Q: What does MACE-MPA-0 (machine-learned potential) give for Y3SbBi2 (P-3m1)?
A: The formation energy is -1.00 eV/atom.

Q: What does SevenNet-0 (machine-learned potential) give for Ag3BiSe4 (C2/m) (remark: without LO-TO splitting)?
A: The highest zone-center phonon is 153 cm-1.